When a surface O atom (bonded to Ti, and to Ti of the adsorbate; 0.2 Å below the adsorbate-free surface's top heavy atom) beside the adsorbed product of the step O-H* + Ti(OiPr)4 → O-Ti(OiPr)3* + iPrOH on hydroxylated anatase TiO2(001), with 4.7 terminal OH per nm² (coverage 0.78 per nm²) is calculated with r2SCAN+rVV10 (remark: the real surface's full reconstruction is left out; the product may have lower forms), the internuclear distance of the oxygen-titanium bond is 1.73 angstrom and the O(surface)-Ti(adsorbate) bond distance is 1.92 angstrom.